crystal & symmetry & system & functional & remark & result \\
\hline
CoAlO3 & R3c & spin-restricted & DFT (r2SCAN) & - & volume 8.5 Å³/atom \\
BAs doped to 10^18.78 cm⁻³ with beryllium, grown at 700 °C in 10^−1 bar of hydrogen with the anion chemical potential a fraction 0.5 of the way from the anion-poor to the anion-rich limit, and subsequently annealed at 700 °C & - & - & our DFT code (r2SCAN) & in holes, at the solubility limit & log10 of the doping limit per cm³ 19.00 \\
TaSiSe & P4/nmm & - & DFT (r2SCAN) & - & magnetic moment 0.00 μB/atom \\
Ir2Be & I4/mmm & - & DFT-PBE & - & volume 12.2 Å³/atom \\
SrNi12B6 & R-3m & (13-41)-oriented surface, spin-restricted & DFT (r2SCAN) & - & work function 4.65 eV \\
Th2N3H & P3m1 & (11-20)-oriented surface & r2SCAN+rVV10 & - & surface energy 1.30 J/m2 \\
PbNbSe2 & P-6m2 & - & r2SCANh & - & calculated band gap 0.00 eV \\
ZnTe, doped with 10^20 cm⁻³ As, grown at 1000 °C with anion share 0.4 & - & - & HSE (33% exact exchange) defect energies in mass action & - & log10 of the holes per cm³ 19.98; log10 of the compensating charge per cm³ 18.38; supersaturation 0.241 eV \\
Li2SiS3 & Cmc21 & - & r2SCAN, with faces that a learned potential relaxed and DFT didn't & - & formation energy of a 5 nm particle, from slabs that a learned potential relaxed and DFT didn't -1.124 eV per atom \\
GaP doped to 10^15.6 cm⁻³ with carbon and heat-treated at 475 °C following growth at 1000 °C in 10^−1 bar of hydrogen with the anion chemical potential a fraction 0.5 of the way from the anion-poor to the anion-rich limit & - & - & our DFT code (r2SCAN) & an upper limit & log10 of the compensating charge per cm³ 12 \\
ThNF & R-3m & - & r2SCAN+rVV10 & - & formation energy -3.18 eV/atom \\
L21 Ru2CrGe & - & - & DFT-PBEsol & - & formation energy -0.21 eV/atom \\
Nb-doped MoS2 (10^19 cm⁻³) grown at 1100 °C with an anion share of 0.1 & - & - & VASP (PBEsol) & - & log10 of the holes per cm³ 18.46; log10 of the solubility per cm³ 20.51; supersaturation -0.783 eV \\
PbHfO4 & Cmmm & (100)-oriented surface & band alignment in G0W0 (on r2SCAN's bands) & - & ionisation energy by G0W0 8.69 eV; electron affinity by G0W0 at the most stable face 5.91 eV \\
ThIr & Cmcm & - & DFT-PBEsol & - & volume 22.7 Å³/atom \\
Y2NiCu & Fm-3m & (110)-oriented surface, spin-restricted & DFT (r2SCAN) & - & surface energy 1.13 J/m2 \\